With r2SCAN + Landauer transport, we obtain for interstitial nitrogen impurity in an asymmetric Σ75 coincidence boundary of fcc copper, (3 -4 0)/(2 -11 10), 52.2° (site ranked 64 of 90 by stability with a machine-learned interatomic potential (1 = most stable), 1.04 solute atoms/nm²) (remark: this method missed its lab check on pure metals' clean boundaries) a solute contribution to the specific grain boundary resistance of 0.146 fΩ m², a RA product of 0.342 fΩ m², an electron reflection coefficient R (mean) of 28.6 % and an areal Landauer conductance of 0.8344 ×10¹⁵ S/m². Calculations on O solute at the Ir Σ5(210)[001] STGB (fcc) (interstitial site, solute coverage 6.05 atoms/nm²) with LAK + Landauer transport (remark: the same calculation in r2SCAN missed its lab check on pure metals' clean boundaries; the solute changed the boundary's structure) yield a solute contribution to the specific grain boundary resistance of 0.233 fΩ m², a RA product of 0.720 fΩ m², an electron reflection coefficient R (mean) of 59.3 % and an areal Landauer conductance of 0.8230 ×10¹⁵ S/m². With LAK + Landauer transport, we obtain for Si at the (11-24)[1-100] symmetric tilt boundary in hexagonal close-packed Ru (interstitial site, solute coverage 1.55 atoms/nm²) (remark: the same calculation in r2SCAN missed its lab check on pure metals' clean boundaries; may not be converged) a solute contribution to the specific grain boundary resistance of -0.059 fΩ m², a RA product of 0.690 fΩ m², an electron reflection coefficient R (mean) of 54.9 % and an areal Landauer conductance of 0.7965 ×10¹⁵ S/m². Calculations on Mn on the Cu site at the (101)[010] symmetric tilt grain boundary of θ-CuAl2 (solute coverage of 1.08 nm⁻²) with PBEsol + Landauer transport (remark: the same calculation in r2SCAN missed its lab check on pure metals' clean boundaries; a lower structure of the clean boundary exists; the solute hardly binds there; the solute's site lies off the boundary plane; what a magnetic solute adds depends strongly on the functional; the functionals differ on the solute's moment; may not be converged) yield a solute contribution to the specific grain boundary resistance of 0.119 fΩ m², a RA product of 0.757 fΩ m², an electron reflection coefficient R (mean) of 43.4 % and an areal Landauer conductance of 0.5730 ×10¹⁵ S/m². With LAK + Landauer transport, we obtain for Ni substituting for Si at the Σ11 (113)[1-10] symmetric tilt grain boundary in fluorite CoSi2 (2.13 solute atoms per nm²) (remark: the same calculation in r2SCAN missed its lab check on pure metals' clean boundaries; may not be converged) a solute contribution to the specific grain boundary resistance of -0.57 fΩ m², a RA product of 1.50 fΩ m², an electron reflection coefficient R (mean) of 54.3 % and an areal Landauer conductance of 0.3634 ×10¹⁵ S/m². With LAK + Landauer transport, we obtain for the CsCl-type RuAl Σ3 (111)[1-10] symmetric tilt boundary with P replacing Al (solute coverage of 6.49 nm⁻²) (remark: the same calculation in r2SCAN missed its lab check on pure metals' clean boundaries; may not be converged) a solute contribution to the specific grain boundary resistance of 0.2 fΩ m², a RA product of 1.73 fΩ m², an electron reflection coefficient R (mean) of 70.5 % and an areal Landauer conductance of 0.4088 ×10¹⁵ S/m². Calculations on Zn at the Σ9 (114)[1-10] symmetric tilt grain boundary in bcc Mo (substituting for Mo, 1.19 solute atoms per nm²) with PBEsol + Landauer transport (remark: the same calculation in r2SCAN missed its lab check on pure metals' clean boundaries; may not be converged) yield a solute contribution to the specific grain boundary resistance of -0.020 fΩ m², a RA product of 0.819 fΩ m², an electron reflection coefficient R (mean) of 51.0 % and an areal Landauer conductance of 0.6225 ×10¹⁵ S/m². With LAK + Landauer transport, we obtain for B in fcc Rh (at the Σ7 (321)[-111] STGB) (interstitial site, solute coverage 3.7 atoms/nm²) (remark: the same calculation in r2SCAN missed its lab check on pure metals' clean boundaries; may not be converged) a solute contribution to the specific grain boundary resistance of -0.018 fΩ m², a RA product of 0.476 fΩ m², an electron reflection coefficient R (mean) of 52.6 % and an areal Landauer conductance of 1.103 ×10¹⁵ S/m². With r2SCAN + Landauer transport, we obtain for substitutional Al on Sc sites at the Σ5 (210)[001] STGB in L1₂ Al3Sc (solute coverage of 2.68 nm⁻²) (remark: this method missed its lab check on pure metals' clean boundaries; may not be converged) a solute contribution to the specific grain boundary resistance of 0.5 fΩ m², a RA product of 2.04 fΩ m², an electron reflection coefficient R (mean) of 53.9 % and an areal Landauer conductance of 0.2647 ×10¹⁵ S/m². Calculations on interstitial O at the Σ75 (3 -4 0)/(2 -11 10) 52.2° asymmetric grain boundary in CsCl-type NiAl (site ranked 73 of 141 by stability with a machine-learned interatomic potential (1 = most stable), 0.81 solute atoms/nm²) with LAK + Landauer transport (remark: the same calculation in r2SCAN missed its lab check on pure metals' clean boundaries; it moved off that site as it relaxed; may depend on the cell's size; may not be converged) yield a solute contribution to the specific grain boundary resistance of 0.093 fΩ m², a RA product of 0.871 fΩ m², a 1 − T̄ for electrons incident from the (3 -4 0) grain (T̄ = mean transmission probability) of 47.0 %, a 1 − T̄ for electrons incident from the (2 -11 10) grain (T̄ = mean transmission probability) of 47.6 % and an areal Landauer conductance of 0.5429 ×10¹⁵ S/m².